Computed values

Sr6Rh2Ag in P-31m, Pd substituting for Rh, 16.7% Pd by HSE06 => average DOS within approximately ±0.4 eV of the Fermi level 0.493 states/eV per atom